DFT results

transition-state theory on HSE06-D3(BJ)//r2SCAN+rVV10 predicts that the reaction O-H* + HfCl4 → O-HfCl3* + HCl at a full inhibitor layer of phenylphosphonic acid (bound by PhPO3H2 + OH* → PC6H6O3* + H2O; 3.4 per nm²), less one molecule per cell, on amorphous SiO2 with 4.1 OH/nm² (1.45 nm² cell, gas at 10 Pa) (remark: not checked against measurements; one patch of a glass that a learned potential made; the slab has a lower form; with estimated vibrations) has a common logarithm of the forward reaction rate coefficient (per second, from the adsorbed state) at 250 °C of -3.0. transition-state theory on rev-vdW-DF2//r2SCAN+rVV10 gives the reaction Ru(EtCp)* + H2 → RuH(EtCp)* + H* (with that H on an atom that held the fragment) on a-Ta2O5 (4.7 OH/nm²) bearing O-Ru(EtCp)* formed by O-H* + Ru(EtCp)(NC4H4) → O-Ru(EtCp)* + C4H4NH (1.27 nm² cell, gas at 10 Pa) (remark: not checked against measurements; one patch of a glass that a learned potential made; the slab has a lower form; with estimated vibrations) a common logarithm of the forward reaction rate coefficient (per second, from the adsorbed state) at 250 °C of 0.9. transition-state theory on optB88-vdW//r2SCAN+rVV10 gives the reaction O-[C4H12NSi]* + Hf(NMe2)4 → O-Hf(NMe2)3* + [C4H12NSi]NMe2 (Hf(NMe2)4 = tetrakis(dimethylamido)hafnium) at a full inhibitor layer of bis(dimethylamino)dimethylsilane (bound by SiMe2(NMe2)2 + H* → SiC4H12N* + C2H7N; 1.7 per nm²) on amorphous HfO2 with 6.7 OH/nm² (1.19 nm² cell, gas at 10 Pa) (remark: not checked against measurements; a higher saddle may lie on the way; an unconfirmed saddle; one patch of a glass that a learned potential made; other bonds change too; with estimated vibrations) a common logarithm of the forward reaction rate coefficient (per second, from the adsorbed state) at 250 °C of -8.3. transition-state theory on HSE06-D3(BJ)//r2SCAN+rVV10 predicts that the reaction Ge-H* + MoCl5 → Ge-MoCl4* + HCl on Si0.5Ge0.5(100) with Si–Ge dimers each carrying OH on the Si and H on the Ge, the OH alternating sides along the row (1.22 nm² cell, gas at 10 Pa) (remark: r2SCAN+rVV10 missed its lab check on sticking probabilities; a higher saddle may lie on the way; an unconfirmed saddle; its electronic state is in doubt; one random arrangement of the alloy; with estimated vibrations) has a common logarithm of the forward reaction rate coefficient (per second, from the adsorbed state) at 250 °C of 6.0. transition-state theory on rev-vdW-DF2//r2SCAN+rVV10 predicts that the reaction O-[C5H10F3Si]* + MoO2Cl2 → O-MoO2Cl* + [C5H10F3Si]Cl at a full inhibitor layer of (dimethylamino)dimethyl(3,3,3-trifluoropropyl)silane (bound by SiMe2(C2H4CF3)(NMe2) + H* → SiC5H10F3* + C2H7N; 1.8 per nm²), less one molecule per cell, on amorphous Al2O3 with 7.2 OH/nm² (1.11 nm² cell, gas at 10 Pa) (remark: not checked against measurements; one patch of a glass that a learned potential made; the slab has a lower form; with estimated vibrations) has a common logarithm of the forward reaction rate coefficient (per second, from the adsorbed state) at 400 °C of 0.9. transition-state theory on ωB97M-V//r2SCAN+rVV10 predicts that the reaction Mo(CO)6 → MoC6O6(NH2)* (in which the surface's Si-N bond parts, with what it took from the surface in brackets) at a full inhibitor layer of octylphosphonic acid (bound by OctPO3H2 + NH2* → PC8H18O3* + NH3; 4.3 per nm²), less one molecule per cell, on amorphous Si3N4 with 4.3 NH2 and 4.3 NH per nm² (1.16 nm² cell, gas at 10 Pa) (remark: not checked against measurements; from a constrained structure, not a true saddle; its edge-sharing tetrahedra may be unusually reactive; one patch of a glass that a learned potential made; the reference layer relaxed to a lower form; the slab has a lower form; with estimated vibrations) has a common logarithm of the forward reaction rate coefficient (per second, from the adsorbed state) at 250 °C of -31.5. transition-state theory on ωB97M-V//r2SCAN+rVV10 gives the reaction O-H* + HfCl4 → O-HfCl3* + HCl at a full inhibitor layer of (dimethylamino)trimethylsilane (bound by SiMe3(NMe2) + H* → SiC3H9* + C2H7N; 3.0 per nm²) on hydroxylated monoclinic ZrO2(-111), with 4.5 bridging OH per nm² (1.33 nm² cell, gas at 10 Pa) (remark: not checked against measurements; from a constrained structure, not a true saddle; the top may be a constrained point on the way into the layer; with estimated vibrations) a common logarithm of the forward reaction rate coefficient (per second, from the adsorbed state) at 250 °C of -2.8. transition-state theory on rev-vdW-DF2//r2SCAN+rVV10 predicts that the reaction CoCp2 → C10H9Co* + H* (by C-H scission; CoCp2 = bis(cyclopentadienyl)cobalt) at a full inhibitor layer of acetic acid (bound by AcOH → C2H3O2* + ½ H2; 7.6 per nm²) on Ru (0001), bare (1.57 nm² cell, gas at 10 Pa) (remark: not checked against measurements; from a constrained structure, not a true saddle; the inhibitors move aside, over an unknown barrier; with estimated vibrations) has a common logarithm of the forward reaction rate coefficient (per second, from the adsorbed state) at 250 °C of -40.8. transition-state theory on optB88-vdW//r2SCAN+rVV10 predicts that the reaction [C4H9S]* + Si(OH)(OtBu)3 → OH* + [C4H9S]Si(OtBu)3 (Si(OH)(OtBu)3 = tris(tert-butoxy)(hydroxy)silane) at a full inhibitor layer of butanethiol (bound by BuSH → C4H9S* + ½ H2; 6.1 per nm²) on Cu (111), bare (1.48 nm² cell, gas at 10 Pa) (remark: not checked against measurements; a surface atom is drawn up, over an unknown barrier; an inhibitor lifts off the surface, over an unknown barrier; from a constrained structure, not a true saddle; with estimated vibrations) has a common logarithm of the forward reaction rate coefficient (per second, from the adsorbed state) at 250 °C of -26.7. transition-state theory on optB88-vdW//r2SCAN+rVV10 predicts that the reaction MoF6 → MoF5* + F* at a full inhibitor layer of pyridine (bound by pyridine → C5H4N* + ½ H2; 4.6 per nm²) on Mo (110), bare (1.54 nm² cell, gas at 10 Pa) (remark: not checked against measurements; each molecule is taken to wait as the bound ion; from a constrained structure, not a true saddle; the adsorbed precursor is ionized, so this holds only at about one per cell; the top may be a constrained point on the way into the layer; with estimated vibrations) has a common logarithm of the forward reaction rate coefficient (per second, from the adsorbed state) at 400 °C of 0.8. transition-state theory on optB88-vdW//r2SCAN+rVV10 gives the reaction WF6 → WF5* + F* at a full inhibitor layer of aniline (bound by aniline → C6H6N* + ½ H2; 2.7 per nm²) on W (110), bare (1.48 nm² cell, gas at 10 Pa) (remark: not checked against measurements; from a constrained structure, not a true saddle; the adsorbed precursor is ionized, so this holds only at about one per cell; the inhibitors move aside, over an unknown barrier; the top may be a constrained point on the way into the layer; with estimated vibrations) a common logarithm of the forward reaction rate coefficient (per second, from the adsorbed state) at 400 °C of 8.2. transition-state theory on optB88-vdW//r2SCAN+rVV10 gives the reaction [C2H5O]* + Hf(NMe2)4 → NMe2* + [C2H5O]Hf(NMe2)3 (Hf(NMe2)4 = tetrakis(dimethylamido)hafnium) at a full inhibitor layer of ethanol (bound by EtOH → C2H5O* + ½ H2; 7.8 per nm²), less one molecule per cell, on bare cubic TaN(100), distorted (1.54 nm² cell, gas at 10 Pa) (remark: not checked against measurements; a structure isn't fully relaxed; from a constrained structure, not a true saddle; its electronic state is in doubt; the ideal slab's distortion is peculiar to this cell; with estimated vibrations) a common logarithm of the forward reaction rate coefficient (per second, from the adsorbed state) at 250 °C of -41.8. transition-state theory on rev-vdW-DF2//r2SCAN+rVV10 predicts that the reaction Hf(NMe2)4 → C8H23HfN4* + H* (by C-H scission; Hf(NMe2)4 = tetrakis(dimethylamido)hafnium) at a full inhibitor layer of pyridine (bound by pyridine → C5H4N* + H*; 3.8 per nm²), less one molecule per cell, on bare C54-TiSi2(001) (1.57 nm² cell, gas at 10 Pa) (remark: not checked against measurements; from a constrained structure, not a true saddle; its electronic state is in doubt; the slab has a lower form; with estimated vibrations) has a common logarithm of the forward reaction rate coefficient (per second, from the adsorbed state) at 250 °C of -8.0, a lg(k_rev/s⁻¹), T = 250 °C of 4.2 and a log10 of the reactive sticking coefficient at 250 °C of -20.2. transition-state theory on optB88-vdW//r2SCAN+rVV10 gives the reaction GaCl3 → GaCl2* + Cl* at a full inhibitor layer of butanethiol (bound by BuSH → C4H9S* + ½ H2; 5.6 per nm²) on bare TiN(100) (1.78 nm² cell, gas at 10 Pa) (remark: not checked against measurements; from a constrained structure, not a true saddle; the inhibitors move aside, over an unknown barrier; the reference layer relaxed to a lower form; the top may be a constrained point on the way into the layer; with estimated vibrations) a common logarithm of the forward reaction rate coefficient (per second, from the adsorbed state) at 250 °C of -2.6. transition-state theory on rev-vdW-DF2//r2SCAN+rVV10 gives the reaction [C4H10O3P]* + Ru(tmm)(CO)3 → [C4H10O3P]Ru(tmm)(CO)2* + CO (Ru(tmm)(CO)3 = tricarbonyl(trimethylenemethane)ruthenium) at a full inhibitor layer of butylphosphonic acid (bound by BuPO3H2 → PC4H10O3* + ½ H2; 5.4 per nm²) on bare Co(0001) (1.47 nm² cell, gas at 10 Pa) (remark: not checked against measurements; a structure isn't fully relaxed; from a constrained structure, not a true saddle; with estimated vibrations) a common logarithm of the forward reaction rate coefficient (per second, from the adsorbed state) at 250 °C of -53.8. transition-state theory on rev-vdW-DF2//r2SCAN+rVV10 predicts that the reaction Mo(PhEt)2 → C16H19Mo* + H* (by C-H scission; Mo(PhEt)2 = bis(ethylbenzene)molybdenum) on amorphous MoO3 with 4.1 OH per nm² (a model of molybdenum's native oxide) (1.46 nm² cell, gas at 10 Pa) (remark: this method missed its lab check on sticking probabilities; a higher saddle may lie on the way; a lower path may exist; one patch of a glass that a learned potential made; with estimated vibrations) has a common logarithm of the forward reaction rate coefficient (per second, from the adsorbed state) at 250 °C of -11.4. transition-state theory on optB88-vdW//r2SCAN+rVV10 predicts that the reaction Hf(MeCp)2Me(OMe) → Hf(MeCp)2(OMe)* + Me* (with one of the surface's OH pulled off it and onto the Hf in the product's settled form, so that the unit has no bond to the surface; Hf(MeCp)2Me(OMe) = methoxo(methyl)bis(methylcyclopentadienyl)hafnium) on amorphous InGaZnO4 with 6.9 OH/nm² (1.16 nm² cell, gas at 10 Pa) (remark: r2SCAN+rVV10 missed its lab check on sticking probabilities; one patch of a glass that a learned potential made; the slab has a lower form; with estimated vibrations) has a common logarithm of the forward reaction rate coefficient (per second, from the adsorbed state) at 250 °C of 6.9. transition-state theory on optB88-vdW//r2SCAN+rVV10 predicts that the reaction O-[C6H11]* + Ru(EtCp)2 → O-Ru(EtCp)* + [C6H11]EtCp (Ru(EtCp)2 = bis(ethylcyclopentadienyl)ruthenium) at a full inhibitor layer of 3-hexyne (bound by hexyne + H* → C6H11*; 2.8 per nm²) on wurtzite CoO(0001) with 5.7 bridging OH per nm² (a model of native cobalt oxide) (1.40 nm² cell, gas at 10 Pa) (remark: not checked against measurements; from a constrained structure, not a true saddle; this method nearly closes the oxide's gap; with estimated vibrations) has a common logarithm of the forward reaction rate coefficient (per second, from the adsorbed state) at 250 °C of -47.3. transition-state theory on optB88-vdW//r2SCAN+rVV10 predicts that the reaction [C4H9S]* + Ru(tmm)(CO)3 → [C4H9S]Ru(tmm)(CO)2* + CO (Ru(tmm)(CO)3 = tricarbonyl(trimethylenemethane)ruthenium) at a full inhibitor layer of butanethiol (bound by BuSH → C4H9S* + H*; 2.5 per nm²) on pristine (100) surface of TiC (1.21 nm² cell, gas at 10 Pa) (remark: not checked against measurements; a spectator ligand has slipped on or left its metal; from a constrained structure, not a true saddle; with estimated vibrations) has a common logarithm of the forward reaction rate coefficient (per second, from the adsorbed state) at 250 °C of -5.9. transition-state theory on optB88-vdW//r2SCAN+rVV10 gives the reaction [C5H7O2]* + Ru(EtCp)2 → EtCp* + [C5H7O2]Ru(EtCp)* (Ru(EtCp)2 = bis(ethylcyclopentadienyl)ruthenium) at a full inhibitor layer of acetylacetone (enol) (bound by Hacac + OH* → C5H7O2* + H2O; 2.5 per nm²), less one molecule per cell, on model Ru native oxide: disordered RuO2 overlayer on Ru(0001), 3.8 OH per nm² (1.57 nm² cell, gas at 10 Pa) (remark: not checked against measurements; from a constrained structure, not a true saddle; its electronic state is in doubt; one patch of a glass that a learned potential made; with estimated vibrations) a common logarithm of the forward reaction rate coefficient (per second, from the adsorbed state) at 250 °C of -21.5. transition-state theory on rev-vdW-DF2//r2SCAN+rVV10 predicts that the reaction Si-H* + Hf(MeCp)2Me(OMe) → Si-Me* + HfH(MeCp)2(OMe) (Hf(MeCp)2Me(OMe) = methoxo(methyl)bis(methylcyclopentadienyl)hafnium) on Si(110), with one H on each top Si atom (1.25 nm² cell, gas at 10 Pa) (remark: this method missed its lab check on sticking probabilities; with estimated vibrations) has a common logarithm of the forward reaction rate coefficient (per second, from the adsorbed state) at 250 °C of -7.5. transition-state theory on optB88-vdW//r2SCAN+rVV10 gives the reaction MoO2Cl2 → MoOCl2* + O* on bare Rh(111) (0.99 nm² cell, gas at 10 Pa) (remark: r2SCAN+rVV10 missed its lab check on sticking probabilities; its electronic state is in doubt; r2SCAN+rVV10's magnetism here may be an artefact; with estimated vibrations) a common logarithm of the forward reaction rate coefficient (per second, from the adsorbed state) at 250 °C of 5.4. transition-state theory on rev-vdW-DF2//r2SCAN+rVV10 predicts that the reaction Ru(acac)2(CO)2 → RuC12H14O6* (in which its C bonds to the surface's O; Ru(acac)2(CO)2 = bis(acetylacetonato)dicarbonylruthenium) on amorphous TiO2 with 4.1 OH/nm² (1.46 nm² cell, gas at 10 Pa) (remark: this method missed its lab check on sticking probabilities; a lower, reacted state exists; one patch of a glass that a learned potential made; with estimated vibrations) has a common logarithm of the forward reaction rate coefficient (per second, from the adsorbed state) at 250 °C of 2.6.